When MgYNiCu [F-43m] is calculated with MACE-MPA-0 (machine-learned potential), the arithmetic mean of the Voigt and Reuss shear moduli is 15.13 GPa, the VRH Young's modulus is 42.18 GPa, the C11 is 100.6 GPa, the C12 is 49.39 GPa, the C44 is 10.48 GPa and the isotropic Poisson ratio (VRH) is 0.394.